First-principles data

CuCrMo2O8 (space group P-1, No. 2) by r2SCAN+U => modulus of rigidity 17 GPa, elastic modulus (E) 40 GPa